Computed values

Q: What does RPBE ΔSCF on r2SCAN+rVV10 geometries give for a Co atom (bonded to H and 4 C, and to 3 Rh of the surface) of intact adsorbed CoCp2 on pristine Rh(111) (coverage 1.01 per nm²) (remark: its lab check passed, but had no case like this; partly dissociated, with a bond stretched by over 18%; includes a rearrangement of the slab; its calibration, in a metal, may not carry over; about the mean of a spin-split line; less sure for a transition metal in a compound)?
A: The core-level Co 2p3/2 binding energy (from the Fermi level, calibrated to one measured line) is 777.70 eV.

Q: What does PBEsol ΔSCF on r2SCAN+rVV10 geometries give for a Co atom (in C7H5CoO2; bonded to 7 C) of reacted CoCp(CO)2 (turned into C7H7CoNO2 (with NH2 from the slab, on Hf)) on amino-functionalized (001) facet of monoclinic-phase HfO₂, carrying 3.8 NH₂ bridges and 3.8 OH bridges per nm² (coverage 0.95 per nm²) (remark: its lab check passed, but had no case like this; the surface is metastable, as it has a lower form; its calibration, in a metal, may not carry over; other products may be lower; less sure for a transition metal in a compound)?
A: The core-level Co 2p3/2 binding energy (from the vacuum level of the adsorbate-free surface, calibrated to one measured line) is 784.03 eV.

Q: What does PBEsol ΔSCF on r2SCAN+rVV10 geometries give for a surface Co atom (bonded to 9 Co, and to C and W of the adsorbate; 0.1 Å above the adsorbate-free surface's top heavy atom; one of 2 alike) beside intact adsorbed W(CO)6 on pristine Co(0001) (coverage 1.19 per nm²) (remark: its lab check passed, but had no case like this; its calibration, in a metal, may not carry over; at best metastable, as a reacted form is lower; about the mean of a spin-split line)?
A: The core-level Co 2p3/2 binding energy (from the Fermi level, calibrated to one measured line) is 778.45 eV.

Q: What does PBEsol ΔSCF on r2SCAN+rVV10 geometries give for a surface Co atom (bonded to 6 Si, and to Cl of the adsorbate; 0.6 Å below the adsorbate-free surface's top heavy atom) beside reacted PCl3 (split into P (on Co and Si), 2 × Cl (on Si) and Cl (on Co and Si)) on CoSi₂(111) (bare, Si-Co-Si termination) (coverage 0.91 per nm²) (remark: its lab check passed, but had no case like this; its calibration, in a metal, may not carry over; other products may be lower)?
A: The core-level Co 2p3/2 binding energy (from the Fermi level, calibrated to one measured line) is 778.22 eV.